First-principles data

ordered HfSi0.5Ge0.5O4 [#119] | r2SCAN | density: 7.237 g/cm³ | mean distance to the nearest neighbour: 1.754 Å | lattice constant a: 6.632 Å | lattice constant c: 6.111 Å | mean distance from Si to its 4 nearest neighbours: 1.631 Å | mean distance from Ge to its 4 nearest neighbours: 1.732 Å
MoIr3 [Pm-3m] | r2SCAN | density: 19.37 g/cm³ | mean distance to the nearest neighbour: 2.732 Å | lattice constant a: 3.863 Å | mean distance from the Mo site to its 12 nearest neighbours: 2.732 Å
La6Al2O [#225] | r2SCAN | density: 5.799 g/cm³ | mean distance to the nearest neighbour: 2.747 Å | lattice constant a: 10.11 Å | mean distance from the La site to its first shell of neighbours: 2.510 Å
Au3SeF2 [Immm] | r2SCAN | density: 10.80 g/cm³ | lattice constant a: 3.586 Å | lattice constant b: 4.948 Å | lattice constant c: 12.27 Å | mean distance from the Au site to its 6 nearest neighbours: 2.718 Å
Li2HfCl6 (lithium hexachlorohafnate) [#162] | HSE06+D3 | density: 3.233 g/cm³ | mean distance to the nearest neighbour: 2.469 Å | lattice constant a: 6.311 Å | lattice constant c: 6.032 Å | mean distance from the Cl site to its 3 nearest neighbours: 2.518 Å
Ga4AlN3Sb2 [R3m] | r2SCAN | density: 5.851 g/cm³ | mean distance to the nearest neighbour: 2.188 Å | lattice constant a: 3.146 Å | lattice constant c: 58.73 Å | mean distance from the N site to its 4 nearest neighbours: 1.932 Å
Ti3SbGa2N2 [#156] | r2SCAN | density: 5.755 g/cm³ | mean distance to the nearest neighbour: 2.333 Å | lattice constant a: 3.093 Å | lattice constant c: 15.07 Å | mean distance from the Sb site to its 3 nearest neighbours: 3.006 Å
ordered Hg0.5Cd0.5Se [#156] | r2SCAN | density: 6.689 g/cm³ | mean distance to the nearest neighbour: 2.665 Å | lattice constant a: 4.357 Å | lattice constant c: 14.22 Å | mean distance from the Cd site to its 4 nearest neighbours: 2.661 Å
Li3Te2 [P4mm] | r2SCAN | density: 3.724 g/cm³ | mean distance to the nearest neighbour: 2.760 Å | lattice constant a: 4.062 Å | lattice constant c: 7.459 Å | mean distance from the Li site to its first shell of neighbours: 3.022 Å
Mn4Al3GaGe4 [I4mm] | r2SCAN | density: 6.138 g/cm³ | mean distance to the nearest neighbour: 2.517 Å | lattice constant a: 5.480 Å | lattice constant c: 11.91 Å | mean distance from the Mn site to its 12 nearest neighbours: 2.645 Å
ordered Al0.5In0.5GaS2Se [#1] | HSE06 | density: 3.862 g/cm³ | mean distance to the nearest neighbour: 2.329 Å | lattice constant a: 6.668 Å | lattice constant b: 6.685 Å | lattice constant c: 6.757 Å | mean distance from In to its 4 nearest neighbours: 2.507 Å
Au3Ga2 [#164] | PBEsol | density: 13.19 g/cm³ | lattice constant a: 4.369 Å | lattice constant c: 5.560 Å | mean distance from the Au site to its first shell of neighbours: 2.907 Å
NiWTe [P3m1] | rVV10 | density: 11.35 g/cm³ | mean distance to the nearest neighbour: 2.655 Å | lattice constant a: 3.201 Å | lattice constant c: 6.101 Å | mean distance from the W site to its 3 nearest neighbours: 2.582 Å
Zn6Te5Se [#8] | HSE06 | density: 5.480 g/cm³ | mean distance to the nearest neighbour: 2.596 Å | lattice constant a: 21.23 Å | lattice constant b: 4.293 Å | lattice constant c: 7.424 Å | β of the conventional cell: 96.65 °
Ti2Ni2Cu2InAl [P-4m2] | r2SCAN | density: 7.340 g/cm³ | mean distance to the nearest neighbour: 2.572 Å | lattice constant a: 4.237 Å | lattice constant c: 6.076 Å | mean distance from the Ni site to its 13 nearest neighbours: 2.742 Å
In3NSb2 [P3m1] | r2SCAN | density: 5.938 g/cm³ | mean distance to the nearest neighbour: 2.522 Å | lattice constant a: 4.272 Å | lattice constant c: 21.30 Å | mean distance from the Sb site to its 4 nearest neighbours: 2.766 Å
Al7P2As5 [#160] | r2SCAN | density: 3.343 g/cm³ | mean distance to the nearest neighbour: 2.419 Å | lattice constant a: 3.974 Å | lattice constant c: 68.14 Å | mean distance from the Al site to its 4 nearest neighbours: 2.434 Å
BaPd2Si [R-3m] | r2SCAN | density: 6.936 g/cm³ | mean distance to the nearest neighbour: 2.737 Å | lattice constant a: 4.292 Å | lattice constant c: 17.03 Å | mean distance from the Si site to its 6 nearest neighbours: 2.531 Å
chalcopyrite In0.5Ga0.5P | r2SCAN | density: 4.481 g/cm³ | mean distance to the nearest neighbour: 2.416 Å | lattice constant a: 5.691 Å | lattice constant c: 11.28 Å | mean distance from the P site to its 4 nearest neighbours: 2.460 Å
VW3CN3 [#187] | r2SCAN | density: 13.84 g/cm³ | mean distance to the nearest neighbour: 2.151 Å | lattice constant a: 5.706 Å | lattice constant c: 2.793 Å | mean distance from the V site to its 6 nearest neighbours: 2.137 Å
RbCdSb [P63/mmc] | HSE06 | density: 4.659 g/cm³ | mean distance to the nearest neighbour: 3.187 Å | lattice constant a: 4.854 Å | lattice constant c: 11.17 Å | mean distance from the Rb site to its 12 nearest neighbours: 3.956 Å
InGa5AlP7 [R3m] | r2SCAN | density: 3.986 g/cm³ | mean distance to the nearest neighbour: 2.370 Å | lattice constant a: 3.900 Å | lattice constant c: 67.09 Å | mean distance from the P site to its 4 nearest neighbours: 2.392 Å
Ti4InSiN2 [P-6m2] | r2SCAN | density: 5.656 g/cm³ | mean distance to the nearest neighbour: 2.267 Å | lattice constant a: 3.031 Å | lattice constant c: 13.38 Å | mean distance from the In site to its 12 nearest neighbours: 3.002 Å
CsLiSO4 (lithium caesium sulphate) [#216] | r2SCAN | density: 3.294 g/cm³ | mean distance to the nearest neighbour: 1.796 Å | lattice constant a: 7.806 Å | mean distance from the S site to its 4 nearest neighbours: 1.478 Å